Simulation summary

According to GGA-PBEsol, cubic Mn3W [Fm-3m] (remark: doubtful) has a ΔE_mix vs. Im-3m W and Im-3m Mn of -9.119 meV atom⁻¹.